the gas-phase dissociative ionization e⁻ + SiH(NMe2) → Si(NMe2)⁺ + H + 2 e⁻ | ωB97M-V//ωB97X-D3(BJ) (remark: not checked against measurements) | thermochemical threshold energy at 0 K: 9.49 eV
bare W(110) slab, reaction Ru(PhEt)(Et-chd) → C16H21Ru* + H* (by C-H scission; Ru(PhEt)(Et-chd) = (1-ethyl-1,4-cyclohexadiene)(ethylbenzene)ruthenium), slab cell with a surface area of 1.13 nm² | r2SCAN+rVV10 (remark: crowded by its periodic images) | C-H distance at the transition state (a bond that the reaction breaks): 1.52 Å | lower bound on the transition state's imaginary frequency: 1079 cm-1 | zero-point correction to the transition-state energy (relative to the separated reactants): -0.34 eV
AlN (F-43m), S on N's site at the intrinsic stacking fault on (111), charge +1 | r2SCAN (VASP) | Bader charge of S (on the site nearest the fault plane): -1.7 e | shortest S-Al distance (on the site nearest the fault plane): 2.202 Å | displacement of S off its site (on the site nearest the fault plane): 0.02 Å | Bader charge of S (far from the fault): -1.7 e | shortest S-Al distance (far from the fault): 2.202 Å | displacement of S off its site (far from the fault): 0.02 Å
van der Waals stack of 3 WSe2 monolayers in AbA/BcB/AbA registry, atomic planes listed from the bottom, A/B/C for anions and a/b/c for cations | DFT-LDA (remark: not checked against measurements) | valence band maximum relative to the vacuum above: -5.074 eV | conduction band minimum relative to the vacuum above: -3.972 eV